Calculated properties

We ran GGA-PBEsol on the (001) surface of MoGe in P213 (9.9 Å film) and found that its vacuum work function is 4.27 eV.
When Fe2Ru in #69 is calculated with SevenNet-0 (machine-learned potential), the ΔE_f is 0.17 eV atom⁻¹.